Simulation summary

* Si dangling bond back-bonded to two Si and one O near the interface of the HfO<sub>2</sub>/SiO<sub>2</sub>/Si(001) stack, 0.6 Å into the Si from interface 1, the upper (001) face of Si against SiO2, total charge +1, reaction: Si-H → bare Si + H in a nearby bond: HSE (remark: one path at one site in one model; this method missed its lab check) saddle-point energy vs. neutral passivated site plus a hole at E<sub>V</sub> of Si 2.42 eV